Compound & Space group & Case & Method & Remark & ΔE$_{sub}$ [eV] \\
\hline
RbLi2BiCl6 & R-3 & Pb-for-Bi substitution (Pb_Bi), 1 in 4 & DFT (LDA) & doubtful: it includes the strain energy of another functional's geometry & 1.0 \\